First-principles data

| Formula | System | Functional | Remark | Result |
|---|---|---|---|---|
| amorphous InGaZnO4 | O atom (bonded to 1 In, 1 Ga and 1 Zn at 1.84 to 2.07 Å), pristine, quenched model 2 | r²SCAN with semicore states | such values missed their lab check; a learned potential made the glass | ¹⁷O C_Q 4.36 MHz |
| amorphous oxide with a metal composition of In:Ga:Zn = 2:1:1 | O atom (bonded to 3 In at 2.07 to 2.18 Å), pristine, quenched model 1 | HSE06 on r²SCAN geometries | such values missed their lab check; a learned potential made the glass | ¹⁷O C_Q 4.81 MHz |
| amorphous oxide with a metal composition of In:Ga:Zn = 4:2:3 | O atom (neighbours Ga at 1.81 Å (which has 4 O), Ga at 1.85 Å (4 O), Zn at 2.13 Å (4 O), In at 2.35 Å (6 O); 3.1 Å from the defect) at an O vacancy (charge +2; the missing O was bonded to 1 In, 1 Ga and 2 Zn; nearest metals Zn at 2.3 Å, Zn at 2.3 Å, Ga at 2.9 Å, Ga at 3.2 Å and In at 3.7 Å) | LAK on r²SCAN geometries | such values missed their lab check; a learned potential made the glass; includes a lasting rearrangement of the glass | ¹⁷O C_Q -3.12 MHz; quadrupole asymmetry parameter η 0.20 |
| amorphous oxide with a metal composition of In:Ga:Zn = 1:2:1 | O atom (bonded to 1 In and 3 Ga; 3.30 Å from the defect) at an O vacancy (charge 0; the missing O was bonded to 1 In and 2 Ga; nearest metals In at 1.6 Å, Ga at 1.7 Å, Ga at 2.1 Å, Ga at 3.5 Å and Ga at 3.7 Å) | HSE06 on r²SCAN geometries | such values missed their lab check; a learned potential made the glass | ¹⁷O C_Q -2.57 MHz |
| amorphous ternary oxide containing indium and gallium in a mole ratio of 1 to 2 | O atom (bonded to 2 In and 1 Ga; 2.19 Å from the defect) at an O vacancy holding one H (charge -1; as H on metal; the missing O was bonded to 4 In; nearest metals In at 2.0 Å, In at 2.1 Å, In at 2.2 Å, In at 2.8 Å and Ga at 3.3 Å) | LAK on r²SCAN geometries | such values missed their lab check; a learned potential made the glass; metals trap two of the electrons, and in HSE06 such forms are almost never as stable as charge +1 | ¹⁷O C_Q 4.88 MHz |
| amorphous In-Ga-Zn oxide (In:Ga:Zn = 1:1:2) | O atom (bonded to 1 Ga and 2 Zn; 3.71 Å from the defect) at interstitial H (charge +1; as a hydroxyl; nearest metals Ga at 2.3 Å, Zn at 2.4 Å, Zn at 2.5 Å, Zn at 2.6 Å and In at 3.1 Å) | r²SCAN | such values missed their lab check; a learned potential made the glass | ¹⁷O C_Q 5.14 MHz; quadrupole asymmetry parameter η 0.50 |